Crystal & Symmetry & Case & Method & Remark & Calculated smallest direct gap [eV] & expt. \\
\hline
InTe & - & freestanding sheet, uniaxially strained in-plane by +0.5%, normal to a shortest lattice vector & HSE06@PBE & - & 1.930 & - \\
orthorhombic ordered Sn₀.₅Ge₀.₅Se & Pmc2₁ & under biaxial strain of +1% in the (001) plane & DFT-LDA & - & 0.781 & - \\
cubic Mg₄HfSiO₈ & F4̄3m & - & PBE0 & - & 6.909 & - \\
hexagonal AlBNAs & P6̄m2 & under biaxial strain of -0.5% in the (0001) plane & SCAN & - & 1.019 & - \\
monoclinic Tl₃AsSe₂S & Cm & +2.25% (001) biaxial strain, out-of-plane dimension fixed & HSE06@PBE & doubtful: the step to a band edge, which was taken from another method's bands, may not hold here & 0.999 & - \\
hexagonal MgSe & P6₃mc & - & r²SCAN+D4 & - & 3.378 & MgSe (zincblende, F-43m): band gap 4.0 eV \\
monoclinic BeCd₂ZnSe₄ & Pm & under biaxial strain of -0.75% in the (100) plane & PBE0@PBE & - & 2.498 & - \\
α-CsPbBr₃ & - & at p = 1 GPa & SCAN & - & 1.861 & - \\